DFT (PBEsol) gives the band of the bend of CH bonded to two C and two Mo (the 7th highest in wavenumber of 7 such; 3 modes per cell) at the reacting site before the step C5H5* + H* → CpH (earlier: CpH dissociates at a bond to H) on adsorbate-free Mo(110) (1.1 nm² supercell) (remark: not checked against measurements) an absolute IR intensity A per cell (E-field perpendicular to the surface) of 5.8 km/mol.